Within LDA (VWN), Sc$_2$MoB$_6$ in P6/mmm is found to have a DOS near E$_F$ (about ±0.2 eV) of 0.155 states/eV per atom.